{"compound": "BaPdPt₂Ga₄", "space_group": "R3̄m, No. 166", "method": "DFT (r2SCAN)", "plasma frequency ωp [eV]": 4.81, "RMS Fermi velocity [×10⁵ m/s]": 8.32, "electrical resistivity times electron MFP [×10⁻¹⁶ Ω m²]": 18.8, "ħω_p,min [eV]": 2.33, "Drude plasma energy (maximum over directions) [eV]": 5.66, "product of resistivity and electron mean free path along the most favourable axis [×10⁻¹⁶ Ω m²]": 13.9}
{"compound": "La₄SbPSe₂", "space_group": "P2/m, No. 10", "method": "r²SCAN+rVV10", "plasma frequency ωp [eV]": 3.57, "RMS Fermi velocity [×10⁵ m/s]": 5.90, "electrical resistivity times electron MFP [×10⁻¹⁶ Ω m²]": 23.8, "ħω_p,min [eV]": 3.49, "Drude plasma energy (maximum over directions) [eV]": 3.74, "product of resistivity and electron mean free path along the most favourable axis [×10⁻¹⁶ Ω m²]": 22.1}
{"compound": "AgPdTe", "space_group": "F4̄3m, No. 216", "method": "DFT (r2SCAN)", "plasma frequency ωp [eV]": 5.35, "RMS Fermi velocity [×10⁵ m/s]": 7.07, "electrical resistivity times electron MFP [×10⁻¹⁶ Ω m²]": 12.3}
{"compound": "La₂Pt₄AlGe₃", "space_group": "P4̄m2, No. 115", "method": "DFT (r2SCAN)", "plasma frequency ωp [eV]": 4.19, "RMS Fermi velocity [×10⁵ m/s]": 4.94, "electrical resistivity times electron MFP [×10⁻¹⁶ Ω m²]": 14.8, "ħω_p,min [eV]": 2.48, "Drude plasma energy (maximum over directions) [eV]": 4.82, "product of resistivity and electron mean free path along the most favourable axis [×10⁻¹⁶ Ω m²]": 11.1}
{"compound": "Au₂Ga", "space_group": "P2₁/m, No. 11", "method": "DFT (r2SCAN)", "plasma frequency ωp [eV]": 6.80, "RMS Fermi velocity [×10⁵ m/s]": 10.5, "electrical resistivity times electron MFP [×10⁻¹⁶ Ω m²]": 11.6, "ħω_p,min [eV]": 6.50, "Drude plasma energy (maximum over directions) [eV]": 7.16, "product of resistivity and electron mean free path along the most favourable axis [×10⁻¹⁶ Ω m²]": 9.91}
{"compound": "Ru₄ZnAl₅", "space_group": "P4/mmm, No. 123", "method": "DFT (r2SCAN)", "plasma frequency ωp [eV]": 5.48, "RMS Fermi velocity [×10⁵ m/s]": 5.22, "electrical resistivity times electron MFP [×10⁻¹⁶ Ω m²]": 10.3, "ħω_p,min [eV]": 3.74, "Drude plasma energy (maximum over directions) [eV]": 6.17, "product of resistivity and electron mean free path along the most favourable axis [×10⁻¹⁶ Ω m²]": 7.97}
{"compound": "TaPt₅Cu₂", "space_group": "I4/mmm, No. 139", "method": "DFT (r2SCAN)", "plasma frequency ωp [eV]": 3.38, "RMS Fermi velocity [×10⁵ m/s]": 4.32, "electrical resistivity times electron MFP [×10⁻¹⁶ Ω m²]": 19.9, "ħω_p,min [eV]": 3.32, "Drude plasma energy (maximum over directions) [eV]": 3.51, "product of resistivity and electron mean free path along the most favourable axis [×10⁻¹⁶ Ω m²]": 19.6}
{"compound": "LaCu₃Al₂", "space_group": "Cmcm, No. 63", "method": "DFT (r2SCAN)", "plasma frequency ωp [eV]": 3.51, "RMS Fermi velocity [×10⁵ m/s]": 4.36, "electrical resistivity times electron MFP [×10⁻¹⁶ Ω m²]": 18.6, "ħω_p,min [eV]": 3.38, "Drude plasma energy (maximum over directions) [eV]": 3.62, "product of resistivity and electron mean free path along the most favourable axis [×10⁻¹⁶ Ω m²]": 17.1}
{"compound": "Mg5Rh6Zn", "space_group": "Immm", "method": "DFT (r2SCAN)", "plasma frequency ωp [eV]": 6.26, "RMS Fermi velocity [×10⁵ m/s]": 6.89, "electrical resistivity times electron MFP [×10⁻¹⁶ Ω m²]": 8.90, "ħω_p,min [eV]": 6.00, "Drude plasma energy (maximum over directions) [eV]": 6.38, "product of resistivity and electron mean free path along the most favourable axis [×10⁻¹⁶ Ω m²]": 8.48}
{"compound": "PtAlRhO₆", "space_group": "P3̄1c, No. 163", "method": "DFT (r2SCAN)", "plasma frequency ωp [eV]": 1.83, "RMS Fermi velocity [×10⁵ m/s]": 2.56, "electrical resistivity times electron MFP [×10⁻¹⁶ Ω m²]": 39.0, "ħω_p,min [eV]": 1.66, "Drude plasma energy (maximum over directions) [eV]": 2.13, "product of resistivity and electron mean free path along the most favourable axis [×10⁻¹⁶ Ω m²]": 31.2}
{"compound": "PdIrO₄", "space_group": "I4₁md, No. 109", "method": "DFT (r2SCAN)", "plasma frequency ωp [eV]": 2.33, "RMS Fermi velocity [×10⁵ m/s]": 2.12, "electrical resistivity times electron MFP [×10⁻¹⁶ Ω m²]": 21.2, "ħω_p,min [eV]": 2.09, "Drude plasma energy (maximum over directions) [eV]": 2.44, "product of resistivity and electron mean free path along the most favourable axis [×10⁻¹⁶ Ω m²]": 19.6}
{"compound": "Au₈InSi₂", "space_group": "C2/m, No. 12", "method": "DFT (r2SCAN)", "plasma frequency ωp [eV]": 5.03, "RMS Fermi velocity [×10⁵ m/s]": 7.92, "electrical resistivity times electron MFP [×10⁻¹⁶ Ω m²]": 16.7, "ħω_p,min [eV]": 4.77, "Drude plasma energy (maximum over directions) [eV]": 5.46, "product of resistivity and electron mean free path along the most favourable axis [×10⁻¹⁶ Ω m²]": 14.9}
{"compound": "Nb₂CSe", "space_group": "P6₃/mmc, No. 194", "method": "DFT (r2SCAN)", "plasma frequency ωp [eV]": 4.14, "RMS Fermi velocity [×10⁵ m/s]": 4.73, "electrical resistivity times electron MFP [×10⁻¹⁶ Ω m²]": 15.1, "ħω_p,min [eV]": 2.57, "Drude plasma energy (maximum over directions) [eV]": 4.73, "product of resistivity and electron mean free path along the most favourable axis [×10⁻¹⁶ Ω m²]": 11.7}
{"compound": "Zr₂Zn₃", "space_group": "Fdd2, No. 43", "method": "DFT (r2SCAN)", "plasma frequency ωp [eV]": 2.31, "RMS Fermi velocity [×10⁵ m/s]": 2.40, "electrical resistivity times electron MFP [×10⁻¹⁶ Ω m²]": 23.5, "ħω_p,min [eV]": 1.87, "Drude plasma energy (maximum over directions) [eV]": 2.56, "product of resistivity and electron mean free path along the most favourable axis [×10⁻¹⁶ Ω m²]": 19.7}
{"compound": "Y₂MgRh₃Ge₄", "space_group": "P4̄m2, No. 115", "method": "DFT (r2SCAN)", "plasma frequency ωp [eV]": 4.28, "RMS Fermi velocity [×10⁵ m/s]": 5.02, "electrical resistivity times electron MFP [×10⁻¹⁶ Ω m²]": 14.4, "ħω_p,min [eV]": 2.53, "Drude plasma energy (maximum over directions) [eV]": 4.93, "product of resistivity and electron mean free path along the most favourable axis [×10⁻¹⁶ Ω m²]": 11.1}
{"compound": "Ti₄V₉", "space_group": "R3̄m, No. 166", "method": "DFT (r2SCAN)", "plasma frequency ωp [eV]": 2.28, "RMS Fermi velocity [×10⁵ m/s]": 1.35, "electrical resistivity times electron MFP [×10⁻¹⁶ Ω m²]": 14.4, "ħω_p,min [eV]": 1.64, "Drude plasma energy (maximum over directions) [eV]": 2.53, "product of resistivity and electron mean free path along the most favourable axis [×10⁻¹⁶ Ω m²]": 12.2}